Computed values

Ca₄Te₃O (Pm3̄m) was studied in DFT-PBEsol, where its average high-frequency dielectric constant equals 6.590, its n_avg (long-wavelength limit, mean over directions) equals 2.567 and its birefringence Δn (n_e − n_o) equals 0.000.

HgPdF₆ (R3̄) (on the lattice of NiHgF6) was studied in LDA+U, where its theoretical direct band gap equals 1.769 eV.

MgScTiCSn (Pmmm) (+2.25% uniaxial strain along [010], other dimensions held) was studied in DFT-PBEsol (remark: without LO-TO splitting), where its highest phonon wavenumber at q = 0 (without LO–TO splitting) equals 566 1/cm.

ordered Ga₀.₂₅Al₀.₂₅In₀.₅Sb₀.₂₅As₀.₇₅ (Pmm2) was studied in DFT-HSE06, where its shear sound speed (polycrystalline) equals 2.567 km s⁻¹ and its Debye temperature from elastic wave velocities equals 283.1 K.